Calculated properties

At the LAK on r²SCAN geometries level, an O atom (bonded to 2 In and 2 Zn; 3.28 Å from the defect) at an O vacancy holding one H (charge +1; as H on metal; the missing O was bonded to 2 In and 2 Zn; nearest metals Zn at 1.7 Å, In at 2.5 Å, In at 2.7 Å, Zn at 2.8 Å and Ga at 3.1 Å) in non-crystalline In–Ga–Zn oxide with [In]:[Ga]:[Zn] = 5:1:3 (remark: such values missed their lab check; a learned potential made the glass; includes a lasting rearrangement of the glass) shows an electric quadrupole coupling constant C_Q of the O-17 nucleus of 3.00 MHz.
According to rev-vdW-DF2//r²SCAN+rVV10, Si2Cl6 on the unhydroxylated, clean rutile SnO2(110) slab (coverage 0.78 per nm², reacted: split into SiOCl3 (with O from the surface, unbound), SiCl2 (on O) and Cl (on Sn), 1 Si-Si and 1 Si-Cl bonds opened) (remark: not checked against measurements; electrons probably enter the slab's conduction band, so it's sensitive to the cell and method; depends on the slab's thickness; other products may be lower) has an energy of reactive adsorption from the gas phase, negative for exothermic adsorption of -5.17 eV.
According to rev-vdW-DF2//r²SCAN+rVV10, NO on an a-Al2O3 surface with an OH density of 7.2 nm⁻² (associative (non-dissociative) adsorption at 0.90 nm⁻²) (remark: not checked against measurements; one small patch, and a learned potential made the glass; the surface is metastable, as it has a lower form) has an adsorption energy E_ads (negative = exothermic) of -0.35 eV.
According to r²SCAN, a Zn atom (bonded to 4 O; 2.45 Å from the defect) at interstitial H (charge +1; as a hydroxyl; nearest metals Zn at 2.4 Å, In at 2.5 Å, Zn at 2.6 Å, In at 2.7 Å and Ga at 3.0 Å) in amorphous In-Ga-Zn oxide (In:Ga:Zn = 4:2:3) (remark: such values missed their lab check; a learned potential made the glass) has a ⁶⁷Zn quadrupolar coupling constant C_Q of 44.0 MHz and an EFG tensor asymmetry of 0.41.
At the r²SCAN+rVV10 level, the β-Si3N4(0001) surface bearing 6.0 NH2 and 6.0 NH per nm², with adsorbed CF (associative (non-dissociative) adsorption at 0.67 nm⁻²) (remark: at best metastable, as a reacted form is lower in r2SCAN+rVV10) shows a Q_Bader(adsorbate), net of -0.27 e, a vacuum level shift upon adsorption of 0.57 eV and a modulus of the adsorbate's Hirshfeld-projected spin magnetic moment of 0.82 μB.
According to PW6B95-D3(BJ)//ωB97X-D3(BJ), the gas-phase abstraction Ru(dmbd)(CO)3 + Cl → Ru(CH3C(CH2)C(CH2)CH2)(CO)3 + HCl (dmbd: 2,3-dimethylbutadiene) (remark: the same calculation in ωB97M-V missed its lab check on transition metals' reaction enthalpies) has a 298 K reaction enthalpy of -46.4 kJ/mol.
At the RPBE//rev-vdW-DF2 level, IrSi(111) (Pnma) (outer planes as cut: Ir/Si2/Ir/Si at depths of 0.0/0.1/0.2/0.5 Å, axes: 5.6 × 3.3 × 6.3 Å) (remark: not checked against measurements) shows a surface energy of 1.90 J/m^2.
At the PBEsol level, Rh5Ti3 (Pbam) (r2SCAN-optimized geometry with lattice parameters c < a < b) shows a specific Sharvin conductance, (001) plane of 0.418 ×10¹⁵ S/m², a specific Sharvin conductance, (100) plane of 0.367 ×10¹⁵ S/m², a specific Sharvin conductance, (010) plane of 0.450 ×10¹⁵ S/m², a specific Sharvin conductance, (110) plane of 0.384 ×10¹⁵ S/m², a specific Sharvin conductance, (101) plane of 0.387 ×10¹⁵ S/m² and a specific Sharvin conductance, (011) plane of 0.417 ×10¹⁵ S/m².